Simulation summary

| compound | case | theory | remark | result |
|---|---|---|---|---|
| V_P near the interface of an Al2O3 layer on the In-terminated InP(001) surface | 4.9 Å into the InP from interface 2, the lower cation-terminated (001) face of InP against Al2O3, at a site bonded to 4 In | HSE | one site in one model; a metastable level; this method missed its lab check | Fermi level position above the InP VBM where the stable charge state changes between 0 and -1 0.96 eV; (0/-1) charge transition level below the CBM of InP 0.37 eV; (0/-1) charge transition level above the VBM of amorphous Al2O3 2.22 eV; (0/-1) charge transition level below the CBM of amorphous Al2O3 3.22 eV |
| an O vacancy near the interface of HfO2 on In-terminated InP(001) | 3.3 Å into the amorphous HfO2 from interface 1, the upper cation-terminated (001) face of InP against HfO2, at a site bonded to 4 Hf | HSE | one site in one model; one charge is only metastable; this method missed its lab check | Fermi level position above the InP VBM where the stable charge state changes between +1 and 0 1.97 eV; (+1/0) charge transition level below the CBM of InP -0.65 eV; (+1/0) charge transition level above the VBM of amorphous HfO2 3.66 eV; (+1/0) charge transition level below the CBM of amorphous HfO2 1.90 eV |